Computed values

Compound	Case	Theory	Remark	Result
h-boron nitride	C$_{N}$-Be$_{B}$ associate, in the 0 charge state with spin 1, roughly C_2v point symmetry, at the measured lattice	PBEsol on HSE06 geometries	the ground state is unsure	sum of B atomic spin populations 0.20 electrons; sum of Be atomic spin populations 0.17 electrons; sum of C atomic spin populations 1.11 electrons; sum of N atomic spin populations 0.52 electrons
3C-carborundum	B$_{Si}$-B$_{C}$ associate, 3C polytype, q = -1, S = 1/2, near-C3v symmetry	r2SCAN on HSE06 geometries	-	sum of B atomic spin populations 0.59 electrons; sum of C atomic spin populations 0.30 electrons; sum of Si atomic spin populations 0.11 electrons
α-quartz silicon dioxide	S$_{O}$-B$_{Si}$ associate, spin-1/2 center with charge +2 and roughly C1 symmetry	r2SCAN on HSE06 geometries	-	sum of B atomic spin populations 0.00 electrons; sum of O atomic spin populations 0.30 electrons; sum of S atomic spin populations 0.70 electrons; sum of Si atomic spin populations 0.00 electrons